Si2GeN4 in #11, (010) slab, 5.9-Å-thick slab by PET-MAD-S 1.6+D3(BJ) (machine-learned potential) → E_surf 2.85 J m⁻²
SnCdCu2S4 in #42 by PET-OMAD-S (machine-learned potential) → volume 20.7 Å3/atom
PbTl2GeTe2 in R3m, sheet, 2 layers by PBE+D3(BJ) → cleavage energy 0.39 J m⁻²
GeC7 in P-43m, neutral C vacancy (next to 4 C), 32-atom cell, Ge-rich by SevenNet-0 (machine-learned potential) → formation energy 2.74 eV